Simulation summary

According to r2SCAN with HSE06 band edges, interstitial Al in ZrO2 (space group Pca21) (remark: a lower state may be missing; a further charge may be stable) has a most positive stable charge of 3 e and a minimum stable charge q$_{min}$ of -1 e.
According to HSE06, a hydrogen interstitial defect (H$_{i}$) in 4H-SiC (remark: a lower state may be missing) has a most positive stable charge of 1 e and a minimum stable charge q$_{min}$ of -1 e.